Calculated properties

| Crystal | Space group | Case | Functional | Lowest optical phonon at the zone centre (negative if imaginary) [cm⁻¹] |
|---|---|---|---|---|
| VSnS2Se2 | No. 6 | at 6 GPa | r2SCAN+D3(BJ) | 65.14 |